[r2SCAN] Mo₇W in I4/mmm: DOS near EF (about ±0.2 eV) = 0.522 states/eV per atom
[HSE06] Cu3Ni3Sn2 in Fmmm, +3% biaxial strain in the (100) plane, other dimensions held: calculated band-gap energy = 0.00 eV
[PET-OMat-S+D3(BJ) (machine-learned potential)] AlGa₅N₂P₄ in P3m1, -0.8% equibiaxial strain in (112̄0) (remark: without LO-TO splitting): ω_max(Γ) = 615 cm⁻¹
[r2SCAN] half-Heusler PtTiGe in F4̄3m, uniaxial strain ε = -0.75% along [110]: strain energy per atom = 0.573 meV atom⁻¹, uniaxial tensile stress (negative in compression) = -1.388 GPa
[r2SCAN] ScInAl2N4 in P-4m2, at 15 GPa: calculated Eg (direct) = 2.863 eV
[PBEsol] CdHg3Te4 in I-42m, at 2 GPa: average volume per atom = 33.0 A^3/atom
[HSE06] IrLa₂ in P3̄m1: average volume per atom = 35.9 A^3/atom
[Tersoff (force field)] GeSi₃ in P3m1: average volume per atom = 20.6 A^3/atom
[r2SCAN] ZnNiRhSc in F4̄3m: average volume per atom = 14.1 A^3/atom
[HSE06] AgAl₂Sc₃Se₈ in R3m: lowest Γ-point phonon frequency excluding acoustic modes (imaginary reported as negative) = 49.60 cm⁻¹
[PBEsol+U] Zn₄CdSe₄Te in R3m: calculated band-gap energy = 0.00 eV
[r2SCAN] CuPt₂Ag in Pmmm: DOS near EF (about ±0.2 eV) = 0.735 states/eV per atom, average vF = 4.505 10⁵ m/s, Hill-averaged shear modulus GH = 39.89 GPa, Hill-averaged Young's modulus = 111.8 GPa, νH = 0.401, polycrystalline P-wave velocity = 3.921 km/s
[PET-OMat-S+D3(BJ) (machine-learned potential)] AgCuB₂S₄ in I4̄, -1.2% equibiaxial strain in (100): lowest Γ-point phonon frequency excluding acoustic modes (imaginary reported as negative) = 54.78 cm⁻¹
[HSE06] SnBe₂GeP₄ in I4̄, -0.5% equibiaxial strain in (001): average volume per atom = 18.4 A^3/atom
[SevenNet-0 (machine-learned potential)] InSrGe in C2/m: average volume per atom = 27.9 A^3/atom
[rMS-RPBEl] L12 Ru₃Nb, -0.8% equibiaxial strain in (111): DOS near EF (about ±0.2 eV) = 1.035 states/eV per atom, average vF = 5.089 10⁵ m/s, strain energy per atom = 3.864 meV atom⁻¹, direction-averaged in-plane stress σip (positive for tension) = -5.070 GPa